Calculated properties

triclinic MgZnCdGe3As6 (space group P1); MS1 (remark: doubtful: it includes the strain energy of another functional's geometry); energy of mixing from MgZn2Ge3As6 and MgCd2Ge3As6 in the C2 structure: 4.011 meV/atom